First-principles data

- trimethylsilylated α-cristobalite SiO2(101) (2.4 OSiMe3/nm², 2.4 OH/nm²), C atom (in a molecule with no bond to the surface; bonded to 2 H and 2 C; one of 2 alike) of intact adsorbed BuOH, adsorption density 0.61 nm⁻²: PBEsol ΔSCF on r2SCAN+rVV10 geometries (remark: not checked against measurements; one of several forms of this termination) core-level C 1s binding-energy shift (relative to C bonded to 2 H and 2 C in gaseous BuOH, a mean over 2 such atoms) -1.08 eV
- 4H-SiC in P63mc, P on Si's site next to S on C's site, 4H polytype, charge +1, on the Si site with 4 C at 1.88 to 1.89 Å and the C site with 4 Si at 1.88 to 1.90 Å, atom: C with 1 P at 1.81 Å and 3 Si at 1.89 to 1.91 Å, 1.8 Å from the defect: HSE06 ΔSCF on r2SCAN geometries (remark: such values missed their lab check) core-level C 1s binding-energy shift (relative to the same site in the perfect crystal) 0.83 eV, core-level C 1s binding-energy shift (relative to the mean over C's sites in the perfect crystal) 0.80 eV
- am-Al2O3 with a surface OH concentration of 7.2 per nm², C atom (in C2H6In; bonded to 3 H and In; C-In 2.15 Å) of the adsorbed product of the step O-H* + InMe3 → O-InMe2* + CH4, adsorption density 0.90 nm⁻²: r2SCAN ΔSCF on r2SCAN+rVV10 geometries (remark: not checked against measurements; one small patch, and a learned potential made the glass; the surface is metastable, as it has a lower form; the product may have lower forms) core-level C 1s binding-energy shift (relative to C bonded to 3 H and In in gaseous InMe3) 0.15 eV, initial-state part of the C 1s shift (relative to C bonded to 3 H and In in gaseous InMe3) 0.97 eV, final-state (screening) part of the C 1s shift (relative to C bonded to 3 H and In in gaseous InMe3) -0.82 eV
- (2×2)-O_fcc/Pt(111) at θ_O = 0.25, C atom (in C8H10O2Ru; bonded to 3 C and Ru; one of 2 alike) of the adsorbed product of the step Ru(dmbd)(CO)3 → Ru(dmbd)(CO)2* + CO* (dmbd = 2,3-dimethylbutadiene), adsorption density 0.94 nm⁻²: r2SCAN ΔSCF on r2SCAN+rVV10 geometries (remark: not checked against measurements; the program warned about the relaxation's electronic state; the product may have lower forms) core-level C 1s binding-energy shift (relative to C bonded to 3 C and Ru in gaseous Ru(dmbd)(CO)3, after adding the adsorbate-free surface's work function) -0.45 eV, initial-state part of the C 1s shift (relative to C bonded to 3 C and Ru in gaseous Ru(dmbd)(CO)3, after adding the adsorbate-free surface's work function) 1.49 eV, final-state (screening) part of the C 1s shift (relative to C bonded to 3 C and Ru in gaseous Ru(dmbd)(CO)3, after adding the adsorbate-free surface's work function) -1.94 eV
- uncovered, distorted (100) face of TaN in its cubic phase, C atom (bonded to 3 H and N; one of 4 alike) of intact adsorbed W(NtBu)2(NMe2)2, adsorption density 0.65 nm⁻²: RPBE ΔSCF on r2SCAN+rVV10 geometries (remark: not checked against measurements; the thin slab distorts; the surface is metastable, as it has a lower form; the slab is probably too thin, so it may be 0.4 eV off; at best metastable, as a reacted form is lower; a bond of the surface opens) core-level C 1s binding-energy shift (relative to C bonded to 3 H and N in gaseous W(NtBu)2(NMe2)2, after adding the adsorbate-free surface's work function) -1.63 eV
- adsorbate-free Ta(110), C atom (in C14H17Ru; bonded to 2 C, and to 3 Ta of the surface) of reacted Ru(EtCp)2 (split into C14H17Ru (on Ta) and H (on Ta)), adsorption density 0.81 nm⁻²: RPBE ΔSCF on r2SCAN+rVV10 geometries (remark: not checked against measurements; other products may be lower) core-level C 1s binding-energy shift (relative to C bonded to H, 2 C and Ru in gaseous Ru(EtCp)2, the higher in binding energy of 2 such, after adding the adsorbate-free surface's work function) -1.16 eV
- (2×1)-reconstructed Ge(100) surface with one Ge–OH and one Ge–H per dimer, all Ge–OH on the same side of the row, C atom (in C2H5Zn; bonded to 2 H, C and Zn) of reacted ZnEt2 (split into C2H6OZn (with OH from the slab, on O) and C2H5 (on Ge)), adsorption density 0.78 nm⁻²: HSE06 ΔSCF on r2SCAN+rVV10 geometries (remark: not checked against measurements; other products may be lower) core-level C 1s binding-energy shift (relative to C bonded to 2 H, C and Zn in gaseous ZnEt2) -1.11 eV
- bare W(110), C atom (bonded to 2 H and 2 C; one of 2 alike) of intact adsorbed (benzene)(1,3-cyclohexadiene)ruthenium, coverage 0.88 per nm²: r2SCAN ΔSCF on r2SCAN+rVV10 geometries (remark: not checked against measurements; partly dissociated, with a bond stretched by over 18%) core-level C 1s binding-energy shift (relative to C bonded to 2 H and 2 C in gaseous Ru(C6H6)(chd), after adding the adsorbate-free surface's work function) 0.21 eV, initial-state part of the C 1s shift (relative to C bonded to 2 H and 2 C in gaseous Ru(C6H6)(chd), after adding the adsorbate-free surface's work function) 2.01 eV, final-state (screening) part of the C 1s shift (relative to C bonded to 2 H and 2 C in gaseous Ru(C6H6)(chd), after adding the adsorbate-free surface's work function) -1.80 eV
- adsorbate-free Mo(110), C atom (bonded to H, O and 2 C; one of 4 alike) of intact adsorbed Hf(OiPr)4, adsorption density 0.65 nm⁻²: RPBE ΔSCF on r2SCAN+rVV10 geometries (remark: not checked against measurements) core-level C 1s binding-energy shift (relative to C bonded to H, O and 2 C in gaseous Hf(OiPr)4, after adding the adsorbate-free surface's work function) -0.88 eV
- bare monoclinic HfO2(-111), C atom (in C3H7O; bonded to H, O and 2 C) of the adsorbed product of the step Ti(OiPr)4 → Ti(OiPr)3* + OiPr*, coverage 0.76 per nm²: PBEsol ΔSCF on r2SCAN+rVV10 geometries (remark: not checked against measurements; the product may have lower forms) core-level C 1s binding-energy shift (relative to C bonded to H, O and 2 C in gaseous Ti(OiPr)4) -0.53 eV
- clean β-Si3N4(0001) slab, C atom (in C3H7O; bonded to H, O and 2 C) of reacted AlMe2(OiPr) (split into Al (on N), 2 × CH3 (on Si) and C3H7O (on Si)), adsorption density 0.67 nm⁻²: PBEsol ΔSCF on r2SCAN+rVV10 geometries (remark: not checked against measurements; the surface is metastable, as it has a lower form; other products may be lower) core-level C 1s binding-energy shift (relative to C bonded to H, O and 2 C in gaseous AlMe2(OiPr)) 0.29 eV
- dimer-reconstructed Si0.5Ge0.5(100) bearing OH on Si and H on Ge in all dimers, in an alternating left-right pattern along the row, C atom (in C2H5Zn; bonded to 2 H, C and Zn) of reacted ZnEt2 (split into C2H5Zn (on Ge and O) and C2H5 (on Si)), adsorption density 0.82 nm⁻²: HSE06 ΔSCF on r2SCAN+rVV10 geometries (remark: not checked against measurements; one random arrangement of the alloy; other products may be lower) core-level C 1s binding-energy shift (relative to C bonded to 2 H, C and Zn in gaseous ZnEt2) -1.17 eV
- am-Ta2O5 with a surface OH concentration of 4.7 per nm², C atom (in C8H26HfN4; bonded to 3 H and N; C-N 1.45 Å; one of 7 alike) of reacted Hf(NMe2)4 (turned into C8H26HfN4 (with H2 from the slab, on O)), adsorption density 0.79 nm⁻²: PBEsol ΔSCF on r2SCAN+rVV10 geometries (remark: not checked against measurements; one small patch, and a learned potential made the glass; the surface is metastable, as it has a lower form; other products may be lower) core-level C 1s binding-energy shift (relative to C bonded to 3 H and N in gaseous Hf(NMe2)4, a mean over 8 such atoms) -0.13 eV
- bare β-Ga2O3(010), C atom (bonded to 3 H and O) of intact adsorbed MeOH, coverage 0.73 per nm²: PBEsol ΔSCF on r2SCAN+rVV10 geometries (remark: not checked against measurements; the surface is metastable, as it has a lower form) core-level C 1s binding-energy shift (relative to C bonded to 3 H and O in gaseous MeOH) 0.03 eV
- adsorbate-free Ru(0001), C atom (bonded to 2 H, C and Si) of intact adsorbed (3-aminopropyl)triethoxysilane, adsorption density 0.63 nm⁻²: PBEsol ΔSCF on r2SCAN+rVV10 geometries (remark: not checked against measurements) core-level C 1s binding-energy shift (relative to C bonded to 2 H, C and Si in gaseous APTES, after adding the adsorbate-free surface's work function) 0.12 eV
- clean RuAl(110), C atom (in CO; bonded to O, and to Ru of the surface; one of 2 alike) of reacted dicobalt hexacarbonyl tert-butylacetylene (split into C10H9Co2O4 (on Al and Ru), 2 × CO (on Ru) and H (on Ru)), adsorption density 1.00 nm⁻²: r2SCAN ΔSCF on r2SCAN+rVV10 geometries (remark: not checked against measurements; other products may be lower) core-level C 1s binding-energy shift (relative to C bonded to O and Co in gaseous CCTBA, a mean over 6 such atoms, after adding the adsorbate-free surface's work function) -2.78 eV, initial-state part of the C 1s shift (relative to C bonded to O and Co in gaseous CCTBA, a mean over 6 such atoms, after adding the adsorbate-free surface's work function) -0.35 eV, final-state (screening) part of the C 1s shift (relative to C bonded to O and Co in gaseous CCTBA, a mean over 6 such atoms, after adding the adsorbate-free surface's work function) -2.43 eV
- hydroxylated monoclinic ZrO2 (-111) facet with 4.5 μ-OH groups per nm², C atom (bonded to 3 H and C; one of 2 alike) of intact adsorbed Ru(EtCp)2, adsorption density 0.75 nm⁻²: HSE06 ΔSCF on r2SCAN+rVV10 geometries (remark: not checked against measurements) core-level C 1s binding-energy shift (relative to C bonded to 3 H and C in gaseous Ru(EtCp)2) -0.39 eV
- clean Cu2O(111), C atom (in C11H19O2; bonded to H and 2 C) of reacted 2,2,6,6-tetramethyl-3,5-heptanedione (enol) (split into C11H19O2 (on Cu) and H (on O)), adsorption density 0.81 nm⁻²: PBEsol ΔSCF on r2SCAN+rVV10 geometries (remark: not checked against measurements; another termination may be more stable; the surface is metastable, as it has a lower form; includes a rearrangement of the slab; other products may be lower; less sure, as electrons probably drifted into a level that the hole pulls down) core-level C 1s binding-energy shift (relative to C bonded to H and 2 C in gaseous Hthd) -0.54 eV
- nitrided SiO2 on the polar faces of 4H-SiC, C atom (bonded to 1 H at 1.09 Å and 3 Si at 1.98 to 2.02 Å; 4.5 Å from the defect's centre; 0.5 Å into the amorphous SiO2 from the interface at the Si face (0001) of 4H-SiC) at an O vacancy with added 2 H (charge 0; 1.3 Å into the amorphous SiO2 from the interface at the Si face (0001) of 4H-SiC) in a stack: PBEsol ΔSCF on HSE06 geometries (remark: atoms' shifts narrowly missed their lab check; one small model of the interface) core-level C 1s binding-energy shift (relative to the same atom without the defect) 0.01 eV, initial-state part of the C 1s shift (relative to the same atom without the defect) 0.02 eV, final-state (screening) part of the C 1s shift (relative to the same atom without the defect) -0.01 eV
- bare bixbyite In2O3(111), C atom (bonded to 3 H and Si; C-Si 1.85 Å) of intact adsorbed SiMe2(NMe2)2, coverage 0.56 per nm²: PBEsol ΔSCF on r2SCAN+rVV10 geometries (remark: not checked against measurements) core-level C 1s binding-energy shift (relative to C bonded to 3 H and Si in gaseous SiMe2(NMe2)2) 0.02 eV
- clean Si-Co-Si trilayer-terminated CoSi2(111), C atom (in CH3; bonded to 3 H, and to Si of the surface) of reacted AlMeCl2 (split into AlCl2 (on Co) and CH3 (on Si)), adsorption density 0.91 nm⁻²: PBEsol ΔSCF on r2SCAN+rVV10 geometries (remark: not checked against measurements; other products may be lower) core-level C 1s binding-energy shift (relative to C bonded to 3 H and Al in gaseous AlMeCl2, after adding the adsorbate-free surface's work function) -2.16 eV
- surface-hydroxylated anatase TiO2(001) (4.7 OH_t/nm²), C atom (in C12H21O2Ti; bonded to 3 H and O; one of 2 alike) of the adsorbed product of the step O-H* + Ti(C5Me5)(OMe)3 → O-Ti(C5Me5)(OMe)2* + MeOH, adsorption density 0.78 nm⁻²: r2SCAN ΔSCF on r2SCAN+rVV10 geometries (remark: not checked against measurements; the real surface's full reconstruction is left out; the product may have lower forms) core-level C 1s binding-energy shift (relative to C bonded to 3 H and O in gaseous Ti(C5Me5)(OMe)3) 0.00 eV, initial-state part of the C 1s shift (relative to C bonded to 3 H and O in gaseous Ti(C5Me5)(OMe)3) 0.95 eV, final-state (screening) part of the C 1s shift (relative to C bonded to 3 H and O in gaseous Ti(C5Me5)(OMe)3) -0.95 eV
- clean AlN(10-10), C atom (bonded to 2 H, C and Al; one of 2 alike) of intact adsorbed AlEt3, adsorption density 1.08 nm⁻²: PBEsol ΔSCF on r2SCAN+rVV10 geometries (remark: not checked against measurements; partly dissociated, with a bond stretched by over 18%; at best metastable, as a reacted form is lower) core-level C 1s binding-energy shift (relative to C bonded to 2 H, C and Al in gaseous AlEt3) -0.79 eV
- am-InGaZnO4 with a surface OH concentration of 6.9 per nm², C atom (in C5H14NOSn; bonded to 3 H and C; one of 2 alike) of the adsorbed product of the step O-Sn(iPr)(NMe2)2* + H2O → O-Sn(iPr)(NMe2)(OH)* + HNMe2 (earlier: Sn(iPr)(NMe2)3 binds at O-H and loses NMe2 as HNMe2), adsorption density 0.86 nm⁻²: HSE06 ΔSCF on r2SCAN+rVV10 geometries (remark: not checked against measurements; one small patch, and a learned potential made the glass; the surface is metastable, as it has a lower form; the product may have lower forms) core-level C 1s binding-energy shift (relative to C bonded to 3 H and C in gaseous Sn(iPr)(NMe2)3) -0.45 eV
- bare Cu(111), C atom (bonded to 2 H and 2 C) of intact adsorbed (3-dimethylaminopropyl)dimethylindium, coverage 1.14 per nm²: r2SCAN ΔSCF on r2SCAN+rVV10 geometries (remark: not checked against measurements; partly dissociated, with a bond stretched by over 18%; at best metastable, as a reacted form is lower) core-level C 1s binding-energy shift (relative to C bonded to 2 H and 2 C in gaseous InMe2(dmp), after adding the adsorbate-free surface's work function) -1.24 eV, initial-state part of the C 1s shift (relative to C bonded to 2 H and 2 C in gaseous InMe2(dmp), after adding the adsorbate-free surface's work function) 0.94 eV, final-state (screening) part of the C 1s shift (relative to C bonded to 2 H and 2 C in gaseous InMe2(dmp), after adding the adsorbate-free surface's work function) -2.18 eV
- clean TiN(100), C atom (bonded to F, and to N and 2 Ti of the surface) of intact adsorbed CF, adsorption density 0.86 nm⁻²: RPBE ΔSCF on r2SCAN+rVV10 geometries (remark: not checked against measurements; at best metastable, as a reacted form is lower) core-level C 1s binding-energy shift (relative to C bonded to 4 H in gaseous CH4, after adding the adsorbate-free surface's work function) -3.29 eV
- clean h-La2O3(0001) surface, C atom (bonded to H and 2 C, and to La of the surface) of intact adsorbed hexafluoroacetylacetone (enol), adsorption density 0.83 nm⁻²: HSE06 ΔSCF on r2SCAN+rVV10 geometries (remark: not checked against measurements; a little less sure, as it converged slowly) core-level C 1s binding-energy shift (relative to C bonded to H and 2 C in gaseous Hhfac) -2.81 eV
- adsorbate-free Co(0001), C atom (bonded to H, 2 C and Ru; one of 4 alike) of intact adsorbed tricarbonyl(1,3-cyclohexadiene)ruthenium, adsorption density 1.19 nm⁻²: RPBE ΔSCF on r2SCAN+rVV10 geometries (remark: not checked against measurements) core-level C 1s binding-energy shift (relative to C bonded to H, 2 C and Ru in gaseous Ru(chd)(CO)3, a mean over 4 such atoms, after adding the adsorbate-free surface's work function) -1.61 eV
- wurtzite ZnO(10-10) bearing 11.9 F per nm² after fluorination, C atom (bonded to O and 2 C; one of 2 alike) of intact adsorbed hexafluoroacetylacetone (enol), adsorption density 0.75 nm⁻²: HSE06 ΔSCF on r2SCAN+rVV10 geometries (remark: not checked against measurements; the surface is metastable, as it has a lower form; at best metastable, as a reacted form is lower; a bond of the surface opens; less sure, as electrons probably drifted into a level that the hole pulls down) core-level C 1s binding-energy shift (relative to C bonded to O and 2 C in gaseous Hhfac, a mean over 2 such atoms) 0.22 eV